{"formula": "AcCN2F", "sg": "#11", "case": "neutral V(F), 40-atom cell", "xc": "HSE06 hybrid DFT", "mean outward displacement of first-shell atoms from the defect site [angstrom]": -0.023, "maximum change in position of a host atom [angstrom]": 0.058}
{"formula": "Sr2MgZn4Si3", "sg": "#115", "case": "neutral V(Sr), 30-atom cell", "xc": "r2SCAN meta-GGA", "mean outward displacement of first-shell atoms from the defect site [angstrom]": -0.039, "maximum change in position of a host atom [angstrom]": 0.095}
{"formula": "Pd3NiSi4", "sg": "#6", "case": "neutral Si(Pd) (site 3 of 3), 32-atom cell", "xc": "r2SCAN meta-GGA", "mean outward displacement of first-shell atoms from the defect site [angstrom]": 0.025, "maximum change in position of a host atom [angstrom]": 0.457}
{"formula": "Ga4Al2N5P", "sg": "#8", "case": "neutral V(N) (site 3 of 5), 36-atom cell", "xc": "r2SCAN meta-GGA", "mean outward displacement of first-shell atoms from the defect site [angstrom]": 0.015, "maximum change in position of a host atom [angstrom]": 0.230}
{"formula": "Co5Ni", "sg": "#189", "case": "neutral V(Co) (next to 10 Co and 2 Ni), 36-atom cell", "xc": "DFT (PBEsol)", "mean outward displacement of first-shell atoms from the defect site [angstrom]": -0.020, "maximum change in position of a host atom [angstrom]": 0.036}
{"formula": "TaW2CrN4", "sg": "#1", "case": "neutral V(W) (site 2 of 2), 32-atom cell", "xc": "DFT (PBEsol)", "mean outward displacement of first-shell atoms from the defect site [angstrom]": 0.074, "maximum change in position of a host atom [angstrom]": 0.166}
{"formula": "CaAuAs", "sg": "#186", "case": "neutral As(Au), 24-atom cell", "xc": "DFT (PBEsol)", "mean outward displacement of first-shell atoms from the defect site [angstrom]": 0.116, "maximum change in position of a host atom [angstrom]": 0.177}
{"formula": "Y2Pd4CuGa3", "sg": "#115", "case": "neutral Ga(Cu), 40-atom cell", "xc": "r2SCAN meta-GGA", "mean outward displacement of first-shell atoms from the defect site [angstrom]": 0.022, "maximum change in position of a host atom [angstrom]": 0.064}
{"formula": "Pd5Al3", "sg": "#193", "case": "neutral V(Pd) (15-fold site), 32-atom cell", "xc": "r2SCAN meta-GGA", "mean outward displacement of first-shell atoms from the defect site [angstrom]": -0.009, "maximum change in position of a host atom [angstrom]": 0.215}
{"formula": "Ba2Mg6Ga3", "sg": "#157", "case": "neutral V(Ga), 33-atom cell", "xc": "DFT (PBEsol)", "mean outward displacement of first-shell atoms from the defect site [angstrom]": 0.086, "maximum change in position of a host atom [angstrom]": 0.377}
{"formula": "FrInO2", "sg": "#122", "case": "neutral V(Fr), 32-atom cell", "xc": "r2SCAN meta-GGA", "mean outward displacement of first-shell atoms from the defect site [angstrom]": 0.012, "maximum change in position of a host atom [angstrom]": 0.411}
{"formula": "NaGaBr4", "sg": "#62", "case": "neutral V(Br) (site 2 of 3), 24-atom cell", "xc": "r2SCAN meta-GGA", "mean outward displacement of first-shell atoms from the defect site [angstrom]": -0.253, "maximum change in position of a host atom [angstrom]": 0.335}
{"formula": "SrZnB2O5", "sg": "C2", "case": "neutral O vacancy (site 3 of 3), 27-atom cell", "xc": "r2SCAN meta-GGA", "mean outward displacement of first-shell atoms from the defect site [angstrom]": -0.301, "maximum change in position of a host atom [angstrom]": 0.691}
{"formula": "WSSe", "sg": "#62", "case": "neutral V(W), 24-atom cell", "xc": "r²SCAN+D3(BJ)", "mean outward displacement of first-shell atoms from the defect site [angstrom]": 0.018, "maximum change in position of a host atom [angstrom]": 0.501}
{"formula": "Cd2ZnS2Se", "sg": "#8", "case": "neutral V(Zn) (site 2 of 2), 24-atom cell", "xc": "r2SCAN meta-GGA", "mean outward displacement of first-shell atoms from the defect site [angstrom]": 0.006, "maximum change in position of a host atom [angstrom]": 0.132}
{"formula": "Pt6Cu5As", "sg": "Immm", "case": "neutral Pt-on-Cu antisite (site 1 of 3), 36-atom cell", "xc": "r2SCAN meta-GGA", "mean outward displacement of first-shell atoms from the defect site [angstrom]": 0.031, "maximum change in position of a host atom [angstrom]": 0.058}
{"formula": "Sc2PbZrO6", "sg": "R3", "case": "neutral Zr-on-Sc antisite (site 1 of 2), 70-atom cell", "xc": "HSE06 hybrid DFT", "mean outward displacement of first-shell atoms from the defect site [angstrom]": -0.002, "maximum change in position of a host atom [angstrom]": 0.206}
{"formula": "InGa3Al2N6", "sg": "P2", "case": "neutral Ga vacancy (site 2 of 2), 24-atom cell", "xc": "r2SCAN meta-GGA", "mean outward displacement of first-shell atoms from the defect site [angstrom]": 0.235, "maximum change in position of a host atom [angstrom]": 0.261}
{"formula": "BaGa3Si", "sg": "I4mm", "case": "neutral Si-on-Ga antisite (4-fold site), 45-atom cell", "xc": "r2SCAN meta-GGA", "mean outward displacement of first-shell atoms from the defect site [angstrom]": -0.053, "maximum change in position of a host atom [angstrom]": 0.061}
{"formula": "ReAgF6", "sg": "R-3", "case": "neutral F vacancy, 32-atom cell", "xc": "DFT (PBEsol)", "mean outward displacement of first-shell atoms from the defect site [angstrom]": 0.165, "maximum change in position of a host atom [angstrom]": 0.713}
{"formula": "Lu2Si2O7", "sg": "#92", "case": "neutral V(O) (site 4 of 4), 44-atom cell", "xc": "HSE06 hybrid DFT", "mean outward displacement of first-shell atoms from the defect site [angstrom]": -0.230, "maximum change in position of a host atom [angstrom]": 0.242}
{"formula": "InGa4Al2N7", "sg": "#8", "case": "neutral Ga(Al) (site 1 of 2), 42-atom cell", "xc": "r2SCAN meta-GGA", "mean outward displacement of first-shell atoms from the defect site [angstrom]": 0.054, "maximum change in position of a host atom [angstrom]": 0.057}
{"formula": "VCuAl", "sg": "#107", "case": "neutral Vac(V), 27-atom cell", "xc": "r2SCAN meta-GGA", "mean outward displacement of first-shell atoms from the defect site [angstrom]": -0.011, "maximum change in position of a host atom [angstrom]": 0.163}
{"formula": "LiFePb2O6", "sg": "R3", "case": "neutral Fe vacancy, 40-atom cell", "xc": "r2SCAN meta-GGA", "remark": "doubtful: the cells may be in different spin or electronic states, so their differences needn't come from the stated change", "mean outward displacement of first-shell atoms from the defect site [angstrom]": 0.212, "maximum change in position of a host atom [angstrom]": 0.286}